DFT results

When the O atom (of those within 4 Å) whose 1s level changes most at interstitial H (charge -1) in low-density non-crystalline InGaZnO4 (mass density 5.24 g/cm³) is calculated with r²SCAN ΔSCF (remark: not checked against measurements; a learned potential made the glass; some sites aren't minima in HSE06; some sites include a lasting rearrangement of the glass; most sites probably have a lower form), the 1σ scatter in ΔE_B(O 1s) over 32 sites is 0.44 eV.
When the O atom (of those within 4 Å) whose 1s level changes most at an O vacancy (charge +2) in amorphous In-Ga oxide (In:Ga = 3:1) is calculated with r²SCAN ΔSCF (remark: not checked against measurements; a learned potential made the glass; some sites include a lasting rearrangement of the glass), the 1σ scatter in ΔE_B(O 1s) over 16 sites is 0.34 eV.